Computed values

Formula  Case  Theory  Remark  Result
an extra Ni atom in amorphous Si3N4  charge +1, Fermi level at mid-gap, mean over cells' lowest sites  r2SCAN+rVV10 on r2SCAN geometries  not checked against measurements; a learned potential made the glass; the guest binds to a flaw of the glass in some cells  E_sol (ref. bulk Ni) 1.26 eV; dissolution energy with respect to a free Ni atom -3.58 eV
amorphous In-Ga-Zn oxide (In:Ga:Zn = 1:1:2)  O atom (of a hydroxyl; neighbours Zn at 2.03 Å (which has 4 O), Zn at 2.17 Å (3 O), In at 2.22 Å (6 O); H at 0.971 Å; 0.97 Å from the defect) at interstitial H (charge -1; as a hydroxyl; nearest metals Zn at 2.3 Å, Zn at 2.4 Å, In at 2.5 Å, Zn at 2.8 Å and Zn at 3.1 Å)  LAK ΔSCF on r2SCAN geometries  a learned potential made the glass; metals trap two of the electrons, and in HSE06 such forms are almost never as stable as charge +1; without the cell's charged background, about 0.2 eV higher per unit of positive charge  O 1s chemical shift in binding energy, referenced to the average of all O sites in the defect-free film 1.15 eV
amorphous InGaZnO4  O atom (bonded to 2 Ga and 1 Zn; 3.32 Å from the defect) at an O vacancy holding one H (charge -1; as H on metal; the missing O was bonded to 1 In and 2 Zn; nearest metals Zn at 1.9 Å, In at 2.2 Å, Zn at 2.4 Å, Ga at 3.0 Å and Zn at 3.5 Å)  r²SCAN  such values missed their lab check; a learned potential made the glass; metals trap two of the electrons, and in HSE06 such forms are almost never as stable as charge +1  ¹⁷O quadrupolar coupling constant C_Q 6.02 MHz; quadrupolar asymmetry 0.03
hydroxylated bixbyite In2O3(111) with 3.4×10¹⁴ cm⁻² bridging OH groups  reaction O-H* + O-ZnEt* → (O)2Zn* + C2H6 (later ligand exchange; following O-H* + ZnEt2 → O-ZnEt* + C2H6; the grafted Zn is bonded to one O and one OH of the surface), 1.78 nm² surface cell  RPBE//r2SCAN+rVV10  not checked against measurements  reaction energy to infinitely separated products (best site among those sampled) 0.48 eV
MeOH adsorbed on β-Si3N4(0001) with 6.0 NH2 and 6.0 NH per nm²  non-dissociative adsorption, θ = 0.67 nm⁻²  HSE06-D3//r2SCAN+rVV10  not checked against measurements  adsorption energy (negative if bound) -0.51 eV
the gas-phase dissociative electron attachment e⁻ + SnMe3(OSiH3) → SnMe2(OSiH3)⁻ + CH3  -  ωB97M-V//ωB97X-D3(BJ)  not checked against measurements  thermochemical onset at 0 K 0.75 eV
C54 TiSi2(001) / Si-terminated fluorite NiSi2(111) junction  stack given bottom-up, 7 surface cells matched to 12, strains of up to 2.5%, close-packed rows twisted 18° from one crystal to the next, shortest axis a, longest axis c  r²SCAN  this method missed its lab check; an idealized interface  work of adhesion of NiSi2 on TiSi2 1.93 J/m^2
atomic H adsorbed on Ge(110), with one H on each top Ge atom  at an adsorbate coverage of 0.74 per square nanometre  rev-vdW-DF2//r2SCAN+rVV10  not checked against measurements; at best metastable, as a reacted form is lower in r2SCAN+rVV10; a bond of the surface opens  adsorption energy (negative if bound) -1.18 eV; adsorption energy relative to ½ H2 1.25 eV
clean TiN(100)  reaction Mo(NMe2)4 → C8H23MoN4* + H* (by C-H scission, on the surface's metal atoms; Mo(NMe2)4 = tetrakis(dimethylamido)molybdenum) at a full inhibitor layer of aniline (bound by aniline → C6H6N* + ½ H2; 4.5 per nm²), 1.78 nm² supercell  r2SCAN+rVV10  not checked against measurements; from a constrained structure, not a true saddle; its electronic state is in doubt; the inhibitors move aside, over an unknown barrier  activation barrier from the adsorbed state 4.31 eV
bare Cu(111)  reaction HfCp(NMe2)3 → C11H22HfN3* + H* (by C-H scission; HfCp(NMe2)3 = (cyclopentadienyl)tris(dimethylamido)hafnium) at a full inhibitor layer of pivalic acid (bound by tBuCOOH → C5H9O2* + ½ H2; 3.4 per nm²), less one molecule per cell,, 1.48 nm² cell  rev-vdW-DF2//r2SCAN+rVV10  not checked against measurements; an unconfirmed saddle; the inhibitors move aside, over an unknown barrier  transition-state energy relative to the separated reactants 0.73 eV; activation barrier from the adsorbed state 1.66 eV; inhibitor-induced shift in transition-state energy (inhibited minus uninhibited surface, each at its best site) 1.08 eV
O vacancy near the interface of orthorhombic Hf0.5Zr0.5O2(100) on amorphous Al2O3  0.0 Å into the amorphous Al2O3 from interface 1, total charge 0, reaction: among the atoms of the O vacancy + H2, a step that breaks Al-H and Al-H and forms Zr-H and Hf-H  HSE  one path at one site in one model; the products have a lower arrangement; not checked against measurements  final-state energy on the reaction path, measured from the unreacted neutral site and isolated H2 -1.07 eV
bare tetragonal W2N(001), of the β-Mo2N type  H2 adsorbed, 1.46 nm² supercell  transition-state theory on optB88-vdW//r2SCAN+rVV10  not checked against measurements; its electronic state is in doubt; the adsorbed molecule has a nearly broken bond; the slab has a lower form  Arrhenius activation energy for molecular desorption (250 °C) 0.55 eV; log10(k_des/s⁻¹) for molecular desorption at 150 °C 8.9; log10(k_des/s⁻¹) for molecular desorption at 250 °C 10.2; log10(k_des/s⁻¹) for molecular desorption at 350 °C 11.0; log10(k_des/s⁻¹) for molecular desorption at 450 °C 11.6
V_O filled by two H in amorphous In-Ga-Zn-O, In:Ga:Zn = 2:1:3  averaged over sites  r²SCAN  a learned potential made the glass; not checked against measurements  ΔE_fill per H from H2 gas, empty vacancy q = 0, filled vacancy q = 0, EF at CBM (negative = energetically favourable) 0.19 eV; ΔE_fill per H from H2 gas, empty vacancy q = +2, filled vacancy q = 0, EF at CBM (negative = energetically favourable) 0.58 eV
interstitial H in amorphous In-Zn oxide (In:Zn = 5:1)  charge +1, as a hydroxyl whose O is bonded to In at 2.11 Å, In at 2.15 Å, with the next O 1.71 Å from H  r²SCAN  a learned potential made the glass; this method's wavenumbers just missed their lab check  O-H stretching vibration wavenumber without anharmonic correction 3119 1/cm; O–H bond distance 0.995 Å; Bader charge of H 0.61 e
polar orthorhombic (Pca21) ZrO2 with Ni on 6.25% of the cation sites and compensating vacancies on 3.12% of the O sites  stress-free, one quasi-random Zr30Ni2O62 cell, single domain, axis 1 the long one and 3 along the polarization as counted from fluorite  r2SCAN+rVV10  not checked against measurements  stiffness tensor element c44 69 GPa; stiffness tensor element c55 67 GPa; stiffness tensor element c66 89 GPa
lone chromium atom on a free-standing one-layer 1H-MoS2 membrane with one vacant S column (two S atoms missing)  adatom binding site, substrate supercell of 79 atoms  r2SCAN+rVV10  -  HOMO energy relative to the vacuum level on the atom's side -5.24 eV; ε_LUMO relative to E_vac on the atom's side -4.57 eV